Relaxed structures from a DFT study of Mg on Mo's site in free-standing monolayer 2H-MoSe2

They can include metastable forms and reference structures, such as a clean host or a free molecule. Learned potentials proposed many of the starting structures, and made any amorphous part.

A slab (MgMo35Se72, charge +2), relaxed in r2SCAN+rVV10:
108
Lattice="19.822 0 0 -9.911 17.1663 0 0 0 19" pbc="T T F"
Se 6.608 1.914 7.846
Se 9.907 1.913 7.841
Se 13.208 1.914 7.84
Se -0.001 2.054 7.827
Se -1.671 4.834 7.835
Se 1.669 4.832 7.84
Se 4.961 4.766 7.848
Se 8.259 4.768 7.847
Se 11.557 4.769 7.845
Se 14.856 4.767 7.842
Se -3.313 7.64 7.844
Se -0.002 7.649 7.846
Se 3.309 7.638 7.847
Se 6.61 7.623 7.844
Se 9.909 7.623 7.845
Se 13.207 7.625 7.841
Se -4.95 10.475 7.843
Se -1.652 10.49 7.843
Se 1.647 10.488 7.843
Se 4.945 10.473 7.842
Se 8.261 10.479 7.841
Se 11.556 10.481 7.842
Se -6.561 13.301 7.833
Se -3.288 13.339 7.843
Se -0.004 13.347 7.841
Se 3.281 13.337 7.839
Se 6.556 13.298 7.83
Se -8.134 16.137 7.827
Se 8.127 16.136 7.818
Se -4.892 16.195 7.836
Se -1.641 16.212 7.843
Se 1.633 16.211 7.84
Se 4.885 16.193 7.828
Se 3.284 1.895 7.861
Se 16.536 1.897 7.855
Se 9.908 13.369 7.852
Mo 6.628 0.005 9.507
Mo 9.909 0.008 9.504
Mo 13.188 0.005 9.501
Mo 4.952 2.859 9.51
Mo 8.26 2.86 9.507
Mo 11.557 2.86 9.504
Mo 14.865 2.859 9.502
Mo -1.661 2.961 9.505
Mo 1.657 2.958 9.508
Mo -0.003 5.749 9.508
Mo 3.32 5.737 9.51
Mo 6.607 5.722 9.509
Mo 9.909 5.72 9.506
Mo 13.21 5.723 9.505
Mo 16.499 5.737 9.506
Mo -1.656 8.59 9.507
Mo 1.653 8.589 9.508
Mo 4.961 8.576 9.507
Mo 8.256 8.578 9.506
Mo 11.562 8.578 9.505
Mo 14.856 8.577 9.505
Mo -3.3 11.436 9.506
Mo -0.002 11.443 9.506
Mo 3.296 11.436 9.504
Mo 6.599 11.417 9.502
Mo 9.908 11.443 9.502
Mo 13.219 11.419 9.504
Mo -8.18 14.244 9.502
Mo 8.173 14.245 9.5
Mo -4.934 14.29 9.505
Mo -1.646 14.302 9.505
Mo 1.641 14.302 9.502
Mo 4.927 14.289 9.499
Mo -6.519 17.12 9.507
Mo 6.514 17.119 9.497
Mg 9.902 17.164 9.494
Se 16.534 1.892 11.147
Se 3.282 1.894 11.156
Se 6.61 1.912 11.17
Se 9.91 1.912 11.169
Se 13.209 1.912 11.164
Se -0.005 2.048 11.182
Se -1.673 4.832 11.178
Se 1.667 4.831 11.179
Se 4.962 4.766 11.172
Se 8.261 4.768 11.167
Se 11.558 4.768 11.165
Se 14.855 4.765 11.166
Se -3.314 7.64 11.168
Se -0.002 7.649 11.171
Se 3.31 7.641 11.171
Se 6.612 7.625 11.171
Se 9.909 7.624 11.166
Se 13.207 7.624 11.169
Se -4.951 10.476 11.167
Se -1.652 10.491 11.169
Se 1.648 10.491 11.169
Se 4.947 10.477 11.167
Se 8.261 10.482 11.165
Se 11.555 10.482 11.166
Se -6.564 13.302 11.175
Se -3.288 13.34 11.167
Se -0.002 13.348 11.167
Se 3.283 13.34 11.165
Se 6.556 13.301 11.171
Se 9.906 13.371 11.15
Se -8.141 16.138 11.177
Se 8.129 16.136 11.175
Se -4.893 16.193 11.177
Se -1.638 16.212 11.167
Se 1.636 16.211 11.164
Se 4.887 16.193 11.169

A slab (MgMo35Se72, charge +2, net moment 2 μB), relaxed in r2SCAN+rVV10:
108
Lattice="19.822 0 0 -9.911 17.1663 0 0 0 19" pbc="T T F"
Se 3.31 1.91 7.846
Se 6.617 1.912 7.842
Se 9.912 1.907 7.84
Se 13.212 1.909 7.844
Se 0 2.029 7.816
Se -1.668 4.824 7.833
Se 1.67 4.817 7.844
Se 4.965 4.773 7.838
Se 8.26 4.77 7.84
Se 11.563 4.77 7.841
Se 14.864 4.761 7.834
Se -3.31 7.638 7.843
Se -0.002 7.646 7.835
Se 3.303 7.642 7.836
Se 6.611 7.63 7.84
Se 9.912 7.626 7.844
Se 13.207 7.625 7.841
Se -4.953 10.479 7.843
Se -1.657 10.489 7.838
Se 1.642 10.489 7.839
Se 4.942 10.472 7.84
Se 8.259 10.489 7.843
Se 11.556 10.492 7.837
Se -6.568 13.311 7.828
Se -3.289 13.342 7.838
Se -0.007 13.342 7.84
Se 3.272 13.334 7.842
Se 6.542 13.296 7.823
Se 8.104 16.12 7.826
Se -8.149 16.15 7.817
Se -4.905 16.199 7.843
Se -1.642 16.207 7.835
Se 1.63 16.209 7.836
Se 4.877 16.182 7.827
Se 16.541 1.883 7.863
Se 9.903 13.384 7.868
Mo 6.64 0 9.503
Mo -1.629 2.949 9.5
Mo 1.677 2.922 9.502
Mo 4.963 2.867 9.502
Mo 8.268 2.865 9.502
Mo 11.558 2.863 9.501
Mo 14.87 2.862 9.501
Mo 6.611 5.725 9.502
Mo 9.91 5.718 9.502
Mo 13.22 5.716 9.502
Mo 16.499 5.733 9.502
Mo -0.008 5.755 9.502
Mo 3.327 5.751 9.502
Mo -1.65 8.589 9.502
Mo 1.647 8.589 9.502
Mo 4.954 8.575 9.503
Mo 8.259 8.582 9.503
Mo 11.561 8.589 9.502
Mo 14.857 8.575 9.502
Mo -3.3 11.44 9.503
Mo -0.008 11.437 9.503
Mo 3.291 11.429 9.503
Mo 6.587 11.424 9.503
Mo 9.912 11.443 9.503
Mo 13.215 11.429 9.503
Mo 8.143 14.236 9.504
Mo -8.166 14.272 9.505
Mo -4.936 14.28 9.503
Mo -1.647 14.302 9.503
Mo 1.631 14.304 9.502
Mo 4.92 14.28 9.503
Mo 6.495 17.105 9.503
Mo -6.537 17.161 9.501
Mo -0.005 17.164 9.502
Mo 3.272 17.158 9.502
Mg 9.904 17.157 9.497
Se 16.542 1.884 11.14
Se 9.902 13.383 11.141
Se 3.309 1.91 11.157
Se 6.618 1.913 11.163
Se 9.913 1.908 11.164
Se 13.212 1.91 11.159
Se 0.002 2.023 11.183
Se -1.667 4.821 11.171
Se 1.67 4.817 11.16
Se 4.964 4.773 11.166
Se 8.26 4.77 11.164
Se 11.564 4.769 11.162
Se 14.864 4.761 11.169
Se -3.31 7.638 11.162
Se -0.002 7.646 11.169
Se 3.303 7.642 11.169
Se 6.611 7.629 11.165
Se 9.912 7.626 11.161
Se 13.207 7.624 11.163
Se -4.953 10.478 11.162
Se -1.656 10.488 11.167
Se 1.642 10.488 11.166
Se 4.941 10.471 11.166
Se 8.259 10.488 11.163
Se 11.557 10.491 11.168
Se -6.566 13.31 11.179
Se -3.289 13.342 11.167
Se -0.007 13.343 11.165
Se 3.272 13.334 11.163
Se 6.541 13.296 11.184
Se 8.103 16.122 11.178
Se -8.155 16.152 11.183
Se -4.907 16.201 11.162
Se -1.642 16.207 11.17
Se 1.63 16.209 11.168
Se 4.875 16.183 11.178

A slab (MgMo35Se72, net moment 2 μB), relaxed in r2SCAN+rVV10:
108
Lattice="19.822 0 0 -9.911 17.1663 0 0 0 19" pbc="T T F"
Se 6.615 1.91 7.843
Se 9.917 1.908 7.841
Se 13.226 1.906 7.842
Se 0.014 2.055 7.829
Se -1.658 4.84 7.831
Se 1.675 4.839 7.831
Se 4.964 4.774 7.843
Se 8.266 4.767 7.843
Se 11.569 4.764 7.844
Se 14.873 4.758 7.842
Se -3.307 7.643 7.841
Se 3.31 7.648 7.838
Se 6.612 7.626 7.843
Se 9.915 7.623 7.843
Se 13.217 7.623 7.841
Se 0.002 7.657 7.84
Se -4.948 10.482 7.839
Se -1.651 10.495 7.839
Se 1.646 10.493 7.839
Se 4.942 10.475 7.837
Se 8.258 10.479 7.842
Se 11.564 10.481 7.843
Se -6.575 13.319 7.836
Se -3.291 13.344 7.841
Se -0.004 13.348 7.838
Se 3.28 13.335 7.839
Se 6.557 13.296 7.83
Se 8.138 16.127 7.828
Se -8.168 16.16 7.812
Se -4.912 16.201 7.836
Se -1.641 16.21 7.839
Se 1.638 16.208 7.841
Se 4.89 16.181 7.83
Se 3.302 1.905 7.858
Se 16.567 1.879 7.873
Se 9.912 13.353 7.857
Mo 9.911 0.001 9.5
Mo 4.966 2.868 9.501
Mo 8.269 2.861 9.501
Mo 11.572 2.855 9.5
Mo 14.881 2.852 9.501
Mo -1.619 2.976 9.502
Mo 1.683 2.969 9.502
Mo -3.311 5.741 9.501
Mo 6.615 5.722 9.501
Mo 9.917 5.718 9.5
Mo 13.224 5.717 9.5
Mo 0.004 5.763 9.502
Mo 3.322 5.756 9.502
Mo -1.652 8.597 9.501
Mo 1.655 8.596 9.501
Mo 4.957 8.582 9.501
Mo 8.263 8.576 9.501
Mo 11.567 8.574 9.5
Mo 14.865 8.582 9.5
Mo -6.594 11.424 9.5
Mo -3.298 11.439 9.5
Mo -0.003 11.445 9.5
Mo 3.294 11.434 9.501
Mo 6.587 11.411 9.501
Mo 9.91 11.431 9.5
Mo 8.181 14.224 9.501
Mo -8.203 14.254 9.5
Mo -4.935 14.293 9.5
Mo -1.645 14.302 9.5
Mo 1.64 14.298 9.5
Mo 4.921 14.28 9.501
Mo -6.535 17.143 9.501
Mo 6.524 17.08 9.501
Mg -9.901 17.159 9.498
Mo -3.28 17.164 9.501
Mo 3.283 17.163 9.501
Se 3.303 1.905 11.145
Se 16.566 1.879 11.129
Se 9.912 13.353 11.144
Se 6.616 1.91 11.159
Se 9.918 1.908 11.159
Se 13.226 1.906 11.159
Se 0.013 2.052 11.173
Se -1.658 4.841 11.173
Se 1.675 4.839 11.173
Se 4.965 4.774 11.16
Se 8.267 4.767 11.158
Se 11.569 4.764 11.156
Se 14.873 4.758 11.159
Se -3.307 7.644 11.16
Se 3.31 7.648 11.165
Se 6.613 7.626 11.159
Se 9.916 7.623 11.158
Se 13.217 7.623 11.159
Se 0.002 7.658 11.163
Se -4.948 10.482 11.161
Se -1.651 10.495 11.162
Se 1.646 10.494 11.162
Se 4.942 10.475 11.164
Se 8.259 10.479 11.159
Se 11.564 10.481 11.158
Se -6.575 13.319 11.165
Se -3.291 13.344 11.16
Se -0.004 13.348 11.162
Se 3.28 13.335 11.162
Se 6.557 13.296 11.172
Se 8.141 16.128 11.172
Se -8.169 16.161 11.188
Se -4.911 16.2 11.165
Se -1.641 16.209 11.161
Se 1.637 16.208 11.16
Se 4.89 16.181 11.172

A slab (MgMo35Se72), relaxed in r2SCAN+rVV10:
108
Lattice="19.822 0 0 -9.911 17.1663 0 0 0 19" pbc="T T F"
Se 3.306 1.918 7.845
Se 6.621 1.913 7.841
Se 9.917 1.912 7.843
Se 13.228 1.91 7.842
Se -0.006 2.077 7.823
Se 1.67 4.828 7.845
Se 4.966 4.772 7.847
Se 8.267 4.771 7.844
Se 11.57 4.767 7.845
Se 14.874 4.761 7.842
Se -1.662 4.865 7.819
Se 3.31 7.647 7.839
Se 6.613 7.629 7.843
Se 9.915 7.625 7.843
Se 13.217 7.626 7.842
Se -3.309 7.653 7.842
Se 0.004 7.666 7.839
Se -4.949 10.489 7.839
Se -1.653 10.502 7.84
Se 1.646 10.496 7.84
Se 4.945 10.479 7.838
Se 8.264 10.484 7.845
Se 11.568 10.481 7.839
Se -6.584 13.322 7.844
Se -3.295 13.35 7.839
Se 3.276 13.334 7.838
Se 6.566 13.309 7.841
Se -0.008 13.351 7.839
Se 9.905 13.351 7.844
Se 8.11 16.136 7.821
Se -8.187 16.175 7.839
Se -4.916 16.212 7.845
Se -1.645 16.213 7.839
Se 1.63 16.21 7.841
Se 4.868 16.178 7.818
Se 16.581 1.874 7.887
Mo 6.635 0.007 9.502
Mo 9.906 0.003 9.501
Mg 19.78 0.026 9.499
Mo 1.706 2.937 9.502
Mo 4.969 2.859 9.502
Mo 8.268 2.865 9.502
Mo 11.573 2.858 9.501
Mo 14.882 2.856 9.5
Mo -1.604 3.016 9.5
Mo 6.616 5.726 9.502
Mo 9.918 5.721 9.501
Mo 13.225 5.72 9.501
Mo -3.312 5.751 9.501
Mo -0.005 5.773 9.501
Mo 3.32 5.755 9.502
Mo -4.958 8.59 9.501
Mo -1.652 8.604 9.501
Mo 1.656 8.6 9.502
Mo 4.959 8.584 9.501
Mo 8.263 8.578 9.501
Mo 11.566 8.578 9.501
Mo -3.301 11.448 9.501
Mo -0.004 11.449 9.501
Mo 3.294 11.436 9.501
Mo 6.589 11.418 9.5
Mo 9.923 11.439 9.5
Mo 13.224 11.422 9.501
Mo 8.218 14.223 9.499
Mo -8.223 14.282 9.5
Mo -4.934 14.296 9.501
Mo -1.651 14.306 9.501
Mo 1.636 14.3 9.501
Mo 4.911 14.288 9.499
Mo 6.497 17.053 9.499
Mo -6.567 17.155 9.502
Mo 3.277 17.163 9.5
Se 16.58 1.873 11.112
Se 3.306 1.918 11.158
Se 6.621 1.912 11.163
Se 9.918 1.911 11.159
Se 13.229 1.909 11.158
Se -0.007 2.076 11.178
Se 1.67 4.828 11.159
Se 4.966 4.773 11.158
Se 8.268 4.771 11.16
Se 11.571 4.767 11.157
Se 14.874 4.76 11.158
Se -1.663 4.864 11.182
Se 3.31 7.648 11.165
Se 6.613 7.63 11.16
Se 9.915 7.626 11.159
Se 13.217 7.626 11.159
Se -3.309 7.653 11.16
Se 0.003 7.666 11.164
Se -4.949 10.488 11.163
Se -1.653 10.502 11.163
Se 1.646 10.497 11.162
Se 4.946 10.48 11.164
Se 8.264 10.485 11.155
Se 11.567 10.481 11.162
Se -6.584 13.322 11.157
Se -3.295 13.35 11.164
Se 3.277 13.335 11.162
Se 6.566 13.31 11.158
Se -0.008 13.351 11.163
Se 9.904 13.351 11.155
Se 8.11 16.137 11.177
Se -8.188 16.174 11.162
Se -4.916 16.212 11.158
Se -1.644 16.212 11.164
Se 1.631 16.21 11.16
Se 4.869 16.178 11.181

A slab (MgMo35Se72, net moment 4 μB), relaxed in r2SCAN+rVV10:
108
Lattice="19.822 0 0 -9.911 17.1663 0 0 0 19" pbc="T T F"
Se 6.622 1.912 7.842
Se 9.914 1.91 7.842
Se 13.207 1.908 7.843
Se -1.652 4.807 7.82
Se 1.66 4.82 7.817
Se 4.966 4.777 7.843
Se 8.265 4.774 7.844
Se 11.563 4.772 7.844
Se 14.864 4.768 7.844
Se -3.309 7.632 7.842
Se -0.003 7.641 7.843
Se 3.305 7.636 7.841
Se 6.611 7.633 7.842
Se 9.912 7.634 7.844
Se 13.211 7.631 7.842
Se -4.951 10.482 7.841
Se -1.654 10.486 7.84
Se 1.641 10.485 7.839
Se 4.938 10.476 7.84
Se 8.257 10.493 7.844
Se 11.56 10.496 7.844
Se -6.569 13.329 7.827
Se -3.289 13.338 7.842
Se -0.007 13.341 7.839
Se 3.273 13.333 7.84
Se 6.549 13.307 7.83
Se 8.11 16.145 7.805
Se -8.144 16.192 7.835
Se -4.892 16.193 7.822
Se -1.64 16.207 7.84
Se 1.629 16.204 7.839
Se 4.878 16.187 7.829
Se 3.318 1.91 7.86
Se 16.521 1.891 7.863
Se 0.023 1.98 7.871
Se 9.903 13.38 7.866
Mo 9.907 0 9.501
Mo 4.977 2.872 9.501
Mo 8.268 2.865 9.501
Mo 11.561 2.863 9.501
Mo 14.858 2.861 9.501
Mo -1.671 2.95 9.501
Mo 1.694 2.969 9.501
Mo -3.304 5.729 9.501
Mo 0.002 5.735 9.501
Mo 3.309 5.736 9.501
Mo 6.613 5.73 9.501
Mo 9.914 5.727 9.501
Mo 13.214 5.726 9.501
Mo -1.658 8.586 9.501
Mo 1.65 8.585 9.501
Mo 4.954 8.579 9.501
Mo 8.259 8.587 9.501
Mo 11.564 8.587 9.501
Mo 14.863 8.58 9.501
Mo -6.596 11.436 9.501
Mo -3.3 11.434 9.501
Mo -0.007 11.437 9.501
Mo 3.287 11.43 9.501
Mo 6.582 11.421 9.501
Mo 9.908 11.449 9.501
Mo 8.162 14.247 9.501
Mo -8.184 14.262 9.501
Mo -4.931 14.296 9.501
Mo -1.646 14.299 9.501
Mo 1.632 14.295 9.501
Mo 4.913 14.283 9.501
Mg 9.839 17.041 9.498
Mo -6.487 17.142 9.501
Mo 6.491 17.121 9.501
Mo -3.277 17.164 9.501
Mo 3.265 17.159 9.501
Se 3.318 1.91 11.142
Se 16.521 1.89 11.139
Se 0.023 1.979 11.131
Se 9.903 13.38 11.136
Se 6.622 1.912 11.159
Se 9.914 1.91 11.16
Se 13.207 1.908 11.159
Se -1.652 4.807 11.182
Se 1.66 4.82 11.185
Se 4.966 4.777 11.158
Se 8.265 4.774 11.158
Se 11.563 4.772 11.158
Se 14.864 4.768 11.157
Se -3.309 7.632 11.16
Se -0.003 7.641 11.159
Se 3.305 7.636 11.161
Se 6.611 7.633 11.16
Se 9.912 7.634 11.158
Se 13.211 7.631 11.16
Se -4.951 10.482 11.161
Se -1.654 10.486 11.162
Se 1.641 10.485 11.163
Se 4.938 10.476 11.162
Se 8.257 10.493 11.158
Se 11.56 10.496 11.158
Se -6.569 13.329 11.175
Se -3.289 13.338 11.16
Se -0.007 13.341 11.163
Se 3.273 13.333 11.162
Se 6.549 13.308 11.171
Se 8.111 16.146 11.195
Se -8.145 16.193 11.166
Se -4.892 16.193 11.18
Se -1.64 16.207 11.162
Se 1.629 16.204 11.163
Se 4.879 16.187 11.173

A slab (MgMo35Se72, charge +1, net moment 1 μB), relaxed in r2SCAN+rVV10:
108
Lattice="19.822 0 0 -9.911 17.1663 0 0 0 19" pbc="T T F"
Se 3.317 1.915 7.849
Se 6.623 1.915 7.843
Se 9.916 1.914 7.842
Se 13.218 1.913 7.844
Se 0.006 2.035 7.822
Se -1.662 4.829 7.834
Se 1.675 4.822 7.839
Se 4.97 4.778 7.843
Se 8.269 4.773 7.843
Se 11.566 4.771 7.845
Se 14.865 4.766 7.842
Se -3.307 7.641 7.844
Se 0.002 7.649 7.842
Se 3.311 7.643 7.84
Se 6.616 7.63 7.843
Se 9.915 7.63 7.845
Se 13.213 7.628 7.842
Se -4.947 10.481 7.844
Se -1.649 10.492 7.841
Se 1.647 10.489 7.841
Se 4.944 10.474 7.841
Se 8.266 10.489 7.844
Se 11.56 10.49 7.842
Se -6.559 13.311 7.834
Se -3.285 13.343 7.842
Se -0.003 13.347 7.841
Se 3.277 13.335 7.841
Se 6.545 13.294 7.829
Se 8.107 16.124 7.828
Se -8.146 16.153 7.823
Se -4.898 16.205 7.839
Se -1.636 16.211 7.84
Se 1.633 16.21 7.841
Se 4.876 16.186 7.829
Se 16.546 1.886 7.865
Se 9.907 13.387 7.866
Mo 6.641 0.004 9.503
Mo 9.911 0.006 9.503
Mo 13.186 0.001 9.503
Mo 1.688 2.935 9.502
Mo 4.972 2.871 9.503
Mo 8.27 2.867 9.503
Mo 11.567 2.862 9.503
Mo 14.874 2.861 9.503
Mo -1.631 2.956 9.503
Mo 3.325 5.749 9.504
Mo 6.619 5.728 9.504
Mo 9.916 5.725 9.503
Mo 13.219 5.724 9.503
Mo 16.506 5.736 9.503
Mo 0.002 5.752 9.503
Mo -1.651 8.592 9.504
Mo 1.655 8.59 9.504
Mo 4.961 8.579 9.504
Mo 8.262 8.585 9.503
Mo 11.567 8.585 9.503
Mo 14.862 8.58 9.503
Mo -3.295 11.439 9.503
Mo -0.001 11.443 9.503
Mo 3.294 11.434 9.503
Mo 6.594 11.418 9.503
Mo 9.915 11.449 9.503
Mo 13.222 11.427 9.503
Mo 8.151 14.239 9.503
Mo -8.165 14.274 9.502
Mo -4.929 14.291 9.503
Mo -1.644 14.304 9.503
Mo 1.638 14.301 9.503
Mo 4.92 14.284 9.503
Mo 6.497 17.106 9.502
Mo -6.524 17.161 9.502
Mg 9.907 17.163 9.494
Se 16.546 1.886 11.14
Se 9.907 13.387 11.14
Se 3.316 1.914 11.155
Se 6.623 1.915 11.163
Se 9.916 1.914 11.164
Se 13.218 1.913 11.162
Se 0.006 2.03 11.178
Se -1.662 4.829 11.172
Se 1.674 4.82 11.166
Se 4.97 4.778 11.164
Se 8.269 4.773 11.163
Se 11.566 4.771 11.161
Se 14.865 4.766 11.165
Se -3.307 7.64 11.163
Se 0.002 7.649 11.165
Se 3.311 7.643 11.167
Se 6.616 7.63 11.164
Se 9.915 7.63 11.161
Se 13.213 7.628 11.165
Se -4.948 10.481 11.163
Se -1.649 10.492 11.166
Se 1.647 10.489 11.166
Se 4.945 10.475 11.165
Se 8.266 10.489 11.162
Se 11.56 10.49 11.165
Se -6.56 13.312 11.172
Se -3.285 13.343 11.165
Se -0.003 13.347 11.166
Se 3.277 13.336 11.165
Se 6.545 13.295 11.177
Se 8.11 16.125 11.174
Se -8.15 16.155 11.178
Se -4.9 16.205 11.166
Se -1.636 16.211 11.167
Se 1.633 16.21 11.165
Se 4.877 16.187 11.176

A slab (MgMo35Se72, charge +1, net moment 3 μB), relaxed in r2SCAN+rVV10:
108
Lattice="19.822 0 0 -9.911 17.1663 0 0 0 19" pbc="T T F"
Se 6.613 1.911 7.85
Se 9.916 1.908 7.847
Se 13.225 1.903 7.844
Se 0.03 2.062 7.826
Se -1.656 4.836 7.828
Se 1.673 4.844 7.835
Se 8.265 4.764 7.847
Se 11.567 4.762 7.85
Se 14.873 4.756 7.844
Se -3.31 7.642 7.845
Se 3.307 7.647 7.842
Se 6.608 7.623 7.847
Se 9.915 7.619 7.844
Se 13.215 7.618 7.843
Se -0.001 7.659 7.844
Se -4.952 10.482 7.842
Se -1.656 10.495 7.843
Se 1.639 10.493 7.844
Se 4.937 10.473 7.837
Se 8.253 10.47 7.84
Se 11.562 10.476 7.839
Se -6.575 13.318 7.832
Se -3.297 13.347 7.844
Se -0.01 13.35 7.843
Se 3.274 13.333 7.842
Se 6.55 13.293 7.827
Se 9.903 13.34 7.846
Se 8.131 16.121 7.824
Se -8.193 16.155 7.82
Se -4.931 16.205 7.838
Se -1.65 16.209 7.846
Se 1.632 16.209 7.847
Se 4.882 16.178 7.826
Se 3.307 1.91 7.864
Se 16.567 1.88 7.874
Se 4.964 4.775 7.851
Mo 6.624 0.001 9.51
Mo 9.905 0.003 9.508
Mg 19.79 0.021 9.491
Mo 4.967 2.869 9.51
Mo 8.266 2.859 9.507
Mo 11.573 2.852 9.507
Mo 14.878 2.851 9.504
Mo -1.621 2.978 9.507
Mo 1.692 2.972 9.506
Mo -3.31 5.736 9.505
Mo 6.617 5.721 9.509
Mo 9.914 5.717 9.506
Mo 13.224 5.713 9.504
Mo -0.001 5.763 9.505
Mo 3.319 5.757 9.51
Mo -1.657 8.596 9.506
Mo 1.653 8.596 9.507
Mo 4.952 8.582 9.506
Mo 8.262 8.57 9.502
Mo 11.566 8.573 9.503
Mo 14.858 8.582 9.503
Mo -3.304 11.442 9.505
Mo -0.01 11.447 9.506
Mo 3.291 11.432 9.504
Mo 6.581 11.408 9.499
Mo 9.907 11.425 9.496
Mo 13.22 11.424 9.499
Mo 8.182 14.211 9.497
Mo -8.217 14.252 9.487
Mo -4.945 14.296 9.504
Mo -1.653 14.302 9.506
Mo 1.636 14.298 9.506
Mo 4.917 14.281 9.504
Mo 6.52 17.076 9.494
Mo -6.542 17.15 9.514
Mo 3.286 17.16 9.504
Se 16.566 1.872 11.13
Se 9.908 13.344 11.14
Se 3.305 1.913 11.158
Se 6.615 1.909 11.17
Se 9.918 1.908 11.168
Se 13.228 1.902 11.166
Se 0.014 2.056 11.173
Se -1.66 4.841 11.18
Se 1.671 4.84 11.18
Se 4.967 4.778 11.169
Se 8.267 4.765 11.168
Se 11.568 4.763 11.162
Se 14.873 4.756 11.165
Se -3.313 7.642 11.164
Se 3.307 7.649 11.174
Se 6.61 7.627 11.164
Se 9.915 7.623 11.164
Se 13.214 7.62 11.164
Se -0.002 7.658 11.168
Se -4.956 10.487 11.165
Se -1.658 10.495 11.168
Se 1.641 10.495 11.168
Se 4.94 10.475 11.169
Se 8.256 10.476 11.158
Se 11.559 10.48 11.159
Se -6.594 13.331 11.166
Se -3.301 13.344 11.166
Se -0.009 13.349 11.169
Se 3.277 13.334 11.167
Se 6.553 13.292 11.171
Se 8.144 16.107 11.169
Se -8.187 16.182 11.175
Se -4.916 16.197 11.174
Se -1.646 16.21 11.169
Se 1.636 16.207 11.166
Se 4.897 16.179 11.178

A slab (MgMo35Se72, charge +1, net moment 1 μB), relaxed in HSE06:
108
Lattice="19.6876 0 0 -9.8438 17.05 0 0 0 19" pbc="T T F"
Se 6.579 1.9 7.849
Se 9.848 1.9 7.848
Se 0.005 2.032 7.827
Se 4.935 4.747 7.849
Se 8.211 4.741 7.849
Se 14.764 4.733 7.848
Se -1.651 4.801 7.835
Se 1.661 4.792 7.841
Se -3.287 7.589 7.85
Se 0.001 7.598 7.847
Se 3.287 7.591 7.845
Se 6.57 7.578 7.848
Se 13.123 7.576 7.848
Se -4.915 10.409 7.85
Se -1.64 10.42 7.846
Se 1.633 10.417 7.846
Se 4.908 10.402 7.848
Se 11.481 10.419 7.848
Se -6.511 13.219 7.835
Se 3.248 13.242 7.847
Se 6.49 13.2 7.83
Se -3.263 13.252 7.848
Se -0.006 13.255 7.846
Se -8.081 16.037 7.826
Se 8.035 16.006 7.836
Se -4.863 16.092 7.841
Se -1.626 16.1 7.845
Se 1.618 16.099 7.847
Se 4.832 16.07 7.83
Se 3.295 1.901 7.858
Se 13.127 1.898 7.85
Se 16.435 1.87 7.876
Se 11.486 4.738 7.851
Se 9.846 7.578 7.851
Se 8.208 10.419 7.851
Se 9.838 13.298 7.877
Mg 0 -0.001 9.497
Mo 6.595 0 9.501
Mo 9.841 0.005 9.502
Mo 8.214 2.847 9.502
Mo 11.487 2.841 9.502
Mo 14.769 2.843 9.502
Mo 1.681 2.926 9.5
Mo 4.94 2.852 9.501
Mo -1.618 2.952 9.502
Mo -0.001 5.714 9.501
Mo 3.298 5.711 9.501
Mo 6.573 5.689 9.502
Mo 9.848 5.686 9.502
Mo 13.128 5.685 9.502
Mo 16.396 5.697 9.502
Mo -1.642 8.534 9.502
Mo 1.643 8.532 9.502
Mo 4.925 8.52 9.502
Mo 8.204 8.528 9.502
Mo 11.488 8.527 9.502
Mo 14.76 8.522 9.502
Mo 6.545 11.343 9.502
Mo -3.274 11.361 9.502
Mo -0.004 11.364 9.502
Mo 3.268 11.354 9.502
Mo 9.847 11.368 9.502
Mo 13.132 11.351 9.502
Mo 8.076 14.132 9.503
Mo -8.095 14.173 9.501
Mo -4.897 14.192 9.502
Mo -1.633 14.207 9.502
Mo 1.623 14.202 9.502
Mo 4.88 14.184 9.502
Mo -6.469 17.042 9.501
Mo 3.251 17.046 9.502
Mo 6.433 16.978 9.501
Se 3.295 1.901 11.144
Se 16.436 1.87 11.127
Se 9.838 13.299 11.127
Se 6.578 1.901 11.154
Se 9.848 1.9 11.156
Se 13.127 1.899 11.154
Se 0.005 2.029 11.172
Se 4.935 4.746 11.154
Se 8.211 4.741 11.154
Se 11.486 4.738 11.153
Se 14.764 4.733 11.156
Se -1.651 4.801 11.168
Se 1.661 4.791 11.161
Se -3.286 7.589 11.154
Se 0.001 7.598 11.156
Se 3.287 7.591 11.158
Se 6.569 7.578 11.155
Se 9.846 7.578 11.153
Se 13.123 7.576 11.156
Se -4.915 10.409 11.154
Se -1.64 10.42 11.158
Se 1.633 10.417 11.158
Se 4.908 10.401 11.157
Se 8.208 10.419 11.154
Se 11.481 10.419 11.156
Se -6.511 13.22 11.169
Se 3.248 13.242 11.157
Se 6.49 13.2 11.174
Se -3.263 13.252 11.156
Se -0.006 13.255 11.158
Se -8.083 16.04 11.174
Se 8.038 16.006 11.165
Se -4.864 16.093 11.161
Se -1.626 16.101 11.159
Se 1.618 16.099 11.157
Se 4.833 16.071 11.174
